Simulation summary

PBEsol+DMFT run on Hf5FeAg4 (P4/mmm) finished: largest lasting magnetic moment of any d shell in the paramagnetic regime = 0.467 Bohr magnetons, largest instantaneous d-shell magnetic moment = 1.713 Bohr magnetons, mass enhancement m*/m = 1.168
EAM (force field) run on TiTa₂Mo (P4/mmm, tetragonal) finished: elastic Debye temperature θD = 302.6 K